We ran r²SCAN on Pd$_2$AuSb in Fm$\bar{3}$m, #225 and found that its unscreened plasma energy of free electrons is 6.50 eV, its lowest plasmon is 11.64 eV, its sunlight absorbed by an opaque piece is 37 %, its daylight through a 10 nm film is 23 % and its mean interband ε2 from 800 to 2500 nm is 21.